Calculated properties

monoclinic NiNaSe2 [C2/c, no. 15], (001) in-plane biaxial strain of -1% / PBEsol / unit-cell parameter a: 6.803 angstrom / cell parameter along the b axis: 9.768 angstrom / c: 5.326 angstrom / volumetric mass density: 4.865 g cm⁻³ / ⟨dNN⟩: 2.469 angstrom / shortest bond length from Ni to its first coordination sphere: 2.276 angstrom
hexagonal HfScSi [P63/mmc, no. 194] / MACE-MPA-0 (machine-learned potential) / volume per atom: 18.5 Å³ per atom
monoclinic ordered Ge0.5Si0.5O2 [C2, no. 5], C2 atomic arrangement with 75% mixed pairs / PBE / volume per atom: 16.1 Å³ per atom
monoclinic ordered W0.5Mo0.5Se2 [C2/m, no. 12], uniaxial strain ∥ [010]: -3% / PBE+D3(BJ) / unit-cell parameter a: 26.26 angstrom / cell parameter along the b axis: 3.182 angstrom / c: 5.712 angstrom / volumetric mass density: 8.494 g cm⁻³ / ⟨dNN⟩: 2.518 angstrom / shortest bond length from Se to its first coordination sphere: 2.515 angstrom
rhombohedral HfMoCN [R3m, no. 160] / MS2 / computed band gap Eg: 0.00 eV
rhombohedral FeRuTi2O6 [R3, no. 146] / WC / magnetic moment: 0.40 μB/atom
cubic CoK3F6 [Fm-3m, no. 225], +4.5% biaxial strain in (001), no Poisson relaxation / PBEsol / ⟨dNN⟩: 2.231 angstrom / shortest bond length from Co to its first coordination sphere: 1.884 angstrom / distance from cobalt to the furthest atom in its first coordination sphere: 1.960 angstrom
ZnHgS2 [P3m1] / PBE / electron effective mass: 0.06 m_0